Calculated properties

compound	theory	remark	upper-bound log10 k(p→∞) at 200 °C, with k in s⁻¹	upper-bound log10 k(p→∞) at 300 °C, with k in s⁻¹	upper-bound log10 k(p→∞) at 400 °C, with k in s⁻¹
gas-phase reaction SiMe3(CH2tBu) → SiMe3 + CH2tBu	a collision-limit estimate on r2SCAN-D4//PBE0-D3(BJ)	not checked against measurements	-16.5	-10.1	-5.5